PET-MAD (a learned potential) gives B diffusion via the O–Si⁴⁺–O path at the SiO2/Si(001) interface (model A, around site 1, ∠Si–O–Si = 118° and 132°) a formation energy relative to the atom in crystalline Si of 3.53 eV and an energy change in the hop of -0.896 eV.
DFT-HSE06 gives O hopping along Si⁰-Si²⁺-O at a thick Si(001)/SiO2 interface, model D (entry 16: Si-Si 2.31 Å, Si-O-Si 132°) a formation energy relative to the atom in crystalline Si of -0.604 eV, an energy change in the hop of 5.21 eV and a migration barrier of 5.70 eV.
PET-MAD (a learned potential) gives Si hopping along Si⁰-Si¹⁺-O at a Si(110)/SiO2 interface, model D (entry 16: Si-Si 2.34 Å, Si-O-Si 128°) a formation energy relative to the atom in crystalline Si of 3.49 eV and an energy change in the hop of -1.58 eV.
PET-MAD (a learned potential) predicts that C hopping along NH(for O)-Si⁴⁺-O at a Si(001)/SiO2 interface, model B (around 12: Si-O-Si 138° and 133°) at -8.0% strain has a formation energy relative to the atom in crystalline Si of 3.48 eV and an energy change in the hop of 0.547 eV.
HSE06 (CP2K, on a learned potential's structure) predicts that the P jump from Si³⁺ to Si⁴⁺ via bridging O in thick SiO2/Si(001) interface model D at a strain of +2.0% (across bridge 22, ∠Si–O–Si = 152°) has a formation energy relative to the atom in crystalline Si of 2.01 eV and an energy change in the hop of 0.154 eV.
r²SCAN (CP2K, on a learned potential's structure) gives Si hopping along O-Ir(for Si⁴⁺)-O at a Si(110)/SiO2 interface, model D (around 29: Si-O-Si 158° and 144°) a formation energy relative to the atom in crystalline Si of -0.219 eV and an energy change in the hop of 0.438 eV.
PET-MAD (a learned potential) predicts that the Ge jump between two O neighbors of Si⁴⁺ around site 131 in oxygen-deficient amorphous SiO2 strained by +4.0% (one O vacancy, Si-O-Si = 166° and 166°) has a formation energy relative to the atom in crystalline Si of 1.88 eV and an energy change in the hop of 0.0984 eV.
DFT-HSE06 gives Si migration along Si³⁺–O–Ge (Ge substituting for Si⁴⁺) at the Si(110)/SiO2 interface under -0.1% strain (model A, crossing 1, Si–O–Si angle 125°) a formation energy relative to the atom in crystalline Si of 3.46 eV and an energy change in the hop of -1.23 eV.
PET-MAD (a learned potential) gives Si hopping along Si¹⁺-Sn(for Si²⁺)-O at a Si(110)/SiO2 interface, model D (entry 71: Si-Si 2.49 Å, Si-O-Si 163°) at +2.0% strain a formation energy relative to the atom in crystalline Si of 3.22 eV and an energy change in the hop of -2.12 eV.
r²SCAN (VASP, on a learned potential's structure) gives Te diffusing via O-Si⁴⁺-O in a-SiO2 (model C, site 38, Si-O-Si bond angles of 127° and 138°) a formation energy relative to the atom in crystalline Si of 1.67 eV and an energy change in the hop of -1.31 eV.
PET-MAD (a learned potential) gives carbon diffusion via Si¹⁺–Si¹⁺–O in model D of the Si(110)/SiO2 interface (entry 20: Si–Si bond length 2.33 Å, Si–O–Si bond angle 130°) a formation energy relative to the atom in crystalline Si of 4.60 eV and a migration barrier of 0 eV.
DFT-HSE06 gives the Pb atom moving along O-Si⁴⁺-O around site no. 35 (Si-O-Si bridges of 150° and 153°) at the interface between Si(110) and SiO2 in structural model A under a strain of +2.0% a formation energy relative to the atom in crystalline Si of 1.94 eV and an energy change in the hop of 0.301 eV.
PET-MAD (a learned potential) gives C migration along S_O-Si⁴⁺-O at the Si(110)/SiO2 interface under -0.1% strain (model A, around site 7, Si-O-Si angles 128° and 145°) a formation energy relative to the atom in crystalline Si of 3.36 eV and an energy change in the hop of 1.71 eV.
PET-MAD (a learned potential) predicts that a single Pb diffusion step at +4.2% strain across the O–Sn–O unit, with Sn in place of Si(IV), at the SiO2-on-Si(001) boundary (structural model A, around site 8, 134° and 125° Si–O–Si bridges) has a formation energy relative to the atom in crystalline Si of -0.933 eV and an energy change in the hop of 0.0251 eV.
PET-MAD (a learned potential) predicts that the Si⁰–Si¹⁺–O migration path for H in the thick Si(001)/SiO2 interface model H (entry 29: Si–Si distance 2.36 Å, Si–O–Si angle 145°) has a formation energy relative to the atom in crystalline Si of -0.369 eV and a migration barrier of 1.12 eV.
PET-MAD (a learned potential) gives O hopping along Si²⁺-NH(for O)-Si²⁺ at a Si(001)/SiO2 interface, model A (across 10: Si-O-Si 139°) at +2.5% strain a formation energy relative to the atom in crystalline Si of 2.56 eV and a migration barrier of 0.0571 eV.
PET-MAD (a learned potential) predicts that the O–Si(IV)–O jump of helium in model E of the interface between Si(111) and SiO2 (around site 1, Si–O–Si angles of 121° and 128°) at a strain of -1.5% has a formation energy relative to the atom in crystalline Si of -1.03 eV and a migration barrier of 0.305 eV.
DFT-HSE06 predicts that Na migration along Si²⁺-O-Si⁴⁺ at the Si(001)/SiO2 interface (model A, across site 15, Si-O-Si angle 142°) has a formation energy relative to the atom in crystalline Si of -2.76 eV, an energy change in the hop of 0.932 eV and a migration barrier of 1.28 eV.
HSE06 (CP2K, on relaxed structures) gives Ga migrating via a Si⁴⁺-O-Si⁴⁺ linkage (across linkage 47, Si-O-Si 167°) in an amorphous SiO2 network with one oxygen atom missing a formation energy relative to the atom in crystalline Si of 3.12 eV and an energy change in the hop of -0.473 eV.
r²SCAN (VASP, on a learned potential's structure) predicts that O migration along Si³⁺–SiH2–Si⁴⁺ (SiH2 substituting for O) in model A of the Si(111)/SiO2 interface under -2.4% strain (crossing 22, Si–O–Si angle 141°) has a formation energy relative to the atom in crystalline Si of -1.10 eV and an energy change in the hop of -0.580 eV.
DFT-HSE06 gives Pt hopping along Si⁴⁺-O-Si⁴⁺ in amorphous SiO2, model F (across 16: Si-O-Si 126°) a formation energy relative to the atom in crystalline Si of 3.95 eV, an energy change in the hop of -0.752 eV and a migration barrier of 0.237 eV.
PET-MAD (a learned potential) gives Pd hopping along Si⁰-Si³⁺-S(for O) at a Si(111)/SiO2 interface, model E (entry 1: Si-Si 2.33 Å, Si-O-Si 114°) at -1.5% strain a formation energy relative to the atom in crystalline Si of 3.76 eV and a migration barrier of 0.178 eV.
r²SCAN (VASP, relaxed) predicts that S migration along the Si⁰-Si³⁺-O pathway at the Si(111)/SiO2 interface (model E, entry 33, Si-Si bond length 2.43 Å, Si-O-Si bond angle 131°) has a formation energy relative to the atom in crystalline Si of -2.75 eV and a migration barrier of 4.60 eV.
r²SCAN (VASP, relaxed, arrangements: 3) predicts that Si migration along CH2–Si⁴⁺–O (CH2 substituting for O) at the Si(001)/SiO2 interface (model A, around site 19, Si–O–Si angles 144° and 155°) has a formation energy relative to the atom in crystalline Si of 3.34 eV and an energy change in the hop of 0.724 eV.
PET-MAD (a learned potential) predicts that an atom of phosphorus moving along Si(III)–O–Ge, with germanium in place of Si(III), at the interface between (001)-oriented silicon and SiO2 (model B, over bridge no. 6, 137° Si–O–Si angle) has a formation energy relative to the atom in crystalline Si of 4.42 eV and an energy change in the hop of -0.145 eV.
PET-MAD (a learned potential) predicts that Al diffusion via the O–Si⁴⁺–O path at the SiO2/Si(111) interface (model A, around site 6, ∠Si–O–Si = 130° and 120°) has a formation energy relative to the atom in crystalline Si of 1.56 eV and an energy change in the hop of 0.366 eV.
PET-MAD (a learned potential) gives the N jump between two O neighbors of Si⁴⁺ around site 126 in oxygen-deficient amorphous SiO2 strained by +1.0% (one O vacancy, Si-O-Si = 162° and 131°) a formation energy relative to the atom in crystalline Si of 3.06 eV and an energy change in the hop of -0.263 eV.
r²SCAN (CP2K, relaxed) predicts that N hopping along Sn(for Si⁰)-Ge(for Si³⁺)-S(for O) at a rough Si(001)/SiO2 interface (entry 19: Si-Si 2.35 Å, Si-O-Si 140°) has a formation energy relative to the atom in crystalline Si of 0.373 eV and a migration barrier of 1.06 eV.
PET-MAD (a learned potential) predicts that the interfacial As hop in entry 27 (rough Si(001)/SiO2, path Si(0)-Si(+2)-O, r(Si-Si) = 2.45 Å, θ(Si-O-Si) = 142°) has a formation energy relative to the atom in crystalline Si of 1.27 eV and a migration barrier of 1.98 eV.
PET-MAD (a learned potential) predicts that bismuth migrating around site 14 along the O-Si⁴⁺-O linkage in -1.4%-strained thick rough Si(001)/SiO2 interface model C (Si-O-Si angles of 132° and 160°) has a formation energy relative to the atom in crystalline Si of 2.27 eV and a migration barrier of 0.838 eV.
DFT-HSE06 predicts that the selenium diffusion step across site 2 (Si–O–Si = 117°) of amorphous SiO2 network model B, following Si(IV)–O–Al with Al substituted for Si(IV) has a formation energy relative to the atom in crystalline Si of -0.354 eV, an energy change in the hop of -1.46 eV and a migration barrier of 0.141 eV.
r²SCAN (CP2K, relaxed) gives Rb hopping along O-Si⁴⁺-O in amorphous SiO2, model D (around 16: Si-O-Si 115° and 123°) a formation energy relative to the atom in crystalline Si of -3.80 eV and an energy change in the hop of -1.28 eV.